DFT results

According to DFT-r2SCAN, CaFPRu (space group #129) has a colour CIELAB (L*) of 71, a colour CIELAB (a*) of -3, a colour CIELAB (b*) of 4 and a colour CIELAB (C*) of 5.

At the DFT-r2SCAN level, Sc₂Fe₃Ru intermetallic (space group #194) shows an interband ε2 (0.5 eV) of 63, an interband ε2 (0.75 eV) of 58, an interband ε2 (1 eV) of 45, an interband ε2 (1.25 eV) of 39, an interband ε2 (1.5 eV) of 36 and an interband ε2 (2 eV) of 20.

At the r2SCAN+rVV10 level, Tl₃Bi₃TiS₈ (thallium bismuth titanium sulfide) (space group #166) shows an electrons per atom (filled shells, Ti 3d) of 2.5, a band centre from the valence band top (filled shells, Ti 3d) of -2.51 eV, an electrons per atom (filled shells, S 3p) of 4.7 and a band centre from the valence band top (filled shells, S 3p) of -2.46 eV.

At the DFT-HSE06 level, NaPbMnBr₅ (sodium lead manganese bromide) (space group #15) shows a computed band gap of 4.1 eV.

At the DFT-r2SCAN level, La2MnIr3Si4 (space group P-4m2) shows a resistivity times mean free path along worst axis of 75.8 ×10⁻¹⁶ Ω m².

At the DFT-r2SCAN level, Mg₃RhPt₂ intermetallic (space group #123) shows a mean Bader charge (Mg) of 1.61 e, a mean Bader charge (Rh) of -1.58 e and a mean Bader charge (Pt) of -1.63 e.

According to DFT-r2SCAN, ZrCuSi (space group Pnma) has a volume of 15 Å³ per atom.

At the r2SCAN+rVV10 shifted to the HSE06 gap level, TlInAl₂Cl₈ (thallium indium aluminum chloride) (space group #148) shows an onset of direct absorption at 1 per μm of 5.20 eV, a computed onset above band gap of 0.13 eV, an onset of direct absorption at 10 per μm of 5.24 eV, a direct absorption at 589 nm of 0.00 per μm and an efficiency of an ideal solar cell 0.5 μm thick by direct absorption of 0.0 %.

At the r2SCAN shifted to the HSE06 gap level, CdLa₂O₂S₂ (space group #137) shows a refractive index at long wavelengths of 2.28, an electronic permittivity of 5.22, a refractive index at 589 nm of 2.38, a birefringence at long wavelengths of 0.031, a birefringence at 589 nm of 0.038 and a Abbe number of 17.

According to DFT-r2SCAN, BaAu₂GaGe (barium gold gallium germanide) (space group #129) has a shear modulus of 29.5 GPa, a Young's modulus of 77.9 GPa, a Poisson ratio of 0.32, a density of 9.86 g/cm³, a hydrostatic bulk modulus of 72.6 GPa and a universal anisotropy index of 0.59.

According to DFT-r2SCAN, Sr₂Zn₃Al₄Sn intermetallic (space group #115) has a unscreened plasma energy of free electrons of 4.49 eV, a least unscreened plasma energy over polarisations of 2.16 eV, a lowest plasmon of 12.55 eV, a sunlight absorbed by an opaque piece of 40 %, a daylight through a 10 nm film of 16 % and a width of hyperbolic range of 0.00 eV.

According to DFT-r2SCAN, BaCa2Pd9 (space group R-3m) has a plasma frequency of 2.76 eV, a rms Fermi velocity of 2.59 ×10⁵ m/s, a resistivity times mean free path of 19.2 ×10⁻¹⁶ Ω m², a lowest plasma frequency of 2.05 eV, a highest plasma frequency of 3.06 eV and a resistivity times mean free path along best axis of 15.4 ×10⁻¹⁶ Ω m².